DFT results

Compound; Symmetry; System; Theory; Work function [eV]
monoclinic Pt2NiCuAl6(010) surface; Cm; 4.1 Å thick; r²SCAN; 4.70